1. monoclinic HfO2 (P21/c), Sn on Hf's site next to a vacancy of O, on the O site with 3 Hf neighbours at a mean 2.08 Å, net spin 0 μB at charge 0 and 1 μB at charge -1: r²SCAN (remark: from an extrapolated curve; such barriers missed their lab check, and real ones can be far lower) classical barrier to electron trapping by the defect in charge state 0, from configuration-coordinate curves 0.02 eV, Marcus-theory energy barrier to electron capture, initial charge 0 0.02 eV
2. beta-Ga2O3 (C2/m), N on O's site, on the O site with 3 Ga neighbours at a mean 1.91 Å, net spin 1 μB at charge +4 and 0 μB at charge +3: HSE (remark: it has rearranged away from the named sites; the same atoms are lower as another defect; one charge is never the lowest (negative U); the spin is unsure; the host also self-traps holes; such barriers missed their lab check, and real ones can be far lower) ΔEb for hole capture, q = +3 (classical, from potential energy curves along the configuration coordinate) 0.07 eV, nonradiative hole capture barrier in the Marcus approximation, charge state +3 before capture 0.06 eV
3. bixbyite indium oxide (Ia-3), Be on the In site (Be_In), at the In site with 6 O neighbors (average distance 2.19 Å), spin moment 1 μB in the 0 charge state and 0 μB in the -1 charge state: DD-r2SCAN (remark: the same atoms are lower as another defect; the host also self-traps holes; from an extrapolated curve; such barriers missed their lab check, and real ones can be far lower) ΔEb for hole capture, q = -1 (classical, from potential energy curves along the configuration coordinate) 0.11 eV
4. hexagonal gallium nitride, Cu on the Ga site (Cu_Ga), total magnetization (μB): 1 for q = -1, 0 for q = -2: HSE (remark: from an extrapolated curve; such barriers missed their lab check, and real ones can be far lower) ΔEb for hole capture, q = -2 (classical, from potential energy curves along the configuration coordinate) 2.47 eV
5. 4H-silicon carbide (P63mc), Ir interstitial (Ir_i), total magnetization (μB): 0 for q = +3, 1 for q = +2: HISS (remark: one charge is never the lowest (negative U); from an extrapolated curve; such barriers missed their lab check, and real ones can be far lower) classical barrier to electron trapping by the defect in charge state +3, from configuration-coordinate curves 2.47 eV
6. diamond-cubic germanium (Fd-3m), substitutional Ag impurity (Ag_Ge), total magnetization (μB): 2 for q = -1, 1 for q = -2: DD-r2SCAN (remark: the spin is unsure; from an extrapolated curve; such barriers missed their lab check, and real ones can be far lower) classical barrier to electron trapping by the defect in charge state -1, from configuration-coordinate curves 0.02 eV
7. beta-silicon nitride, Ge on the N site (Ge_N), at the N site with 3 Si neighbors (average distance 1.73 Å), spin moment 0 μB in the +1 charge state and 1 μB in the 0 charge state: r²SCAN (remark: one charge is never the lowest (negative U); from an extrapolated curve; such barriers missed their lab check, and real ones can be far lower) classical barrier to electron trapping by the defect in charge state +1, from configuration-coordinate curves 0.21 eV
8. diamond cubic silicon, vacancy (Vac_Si), total magnetization (μB): 0 for q = 0, 1 for q = -1: HSE (remark: the spin is unsure; from an extrapolated curve; such barriers missed their lab check, and real ones can be far lower) classical barrier to electron trapping by the defect in charge state 0, from configuration-coordinate curves 0.02 eV
9. alpha-Al2O3 (R-3c), interstitial Au, net spin 0 μB at charge +1 and 1 μB at charge 0, in a metastable form at charge +1: HISS (remark: one charge is never the lowest (negative U); from an extrapolated curve; such barriers missed their lab check, and real ones can be far lower) classical barrier to electron trapping by the defect in charge state +1, from configuration-coordinate curves 0.34 eV
10. monoclinic zirconia, Mo on the Zr site (Mo_Zr), total magnetization (μB): 2 for q = 0, 3 for q = -1: HISS (remark: the host also self-traps holes; from an extrapolated curve; such barriers missed their lab check, and real ones can be far lower) ΔEb for hole capture, q = -1 (classical, from potential energy curves along the configuration coordinate) 2.35 eV
11. monoclinic IGZO (InGaZnO4) (P2/m), vacancy-N pair (Vac_O–N_O), cation-ordered, O sites with 2 Ga + 2 Zn (mean 2.03 Å) and 3 In + 1 Zn (mean 2.12 Å) neighbours, moment 0 μB in charge state +3 and 1 μB in charge state +2: HISS (remark: one charge is never the lowest (negative U); a lower electronic state was found; the pair isn't bound at some charges; one vibration describes it poorly; from an extrapolated curve; such barriers missed their lab check, and real ones can be far lower) classical barrier to electron trapping by the defect in charge state +3, from configuration-coordinate curves 0.80 eV
12. α-quartz silica, Pt on the Si site (Pt_Si), total magnetization (μB): 1 for q = +1, 2 for q = 0: DD-r2SCAN (remark: the spin is unsure; from an extrapolated curve; such barriers missed their lab check, and real ones can be far lower) ΔEb for hole capture, q = 0 (classical, from potential energy curves along the configuration coordinate) 0.65 eV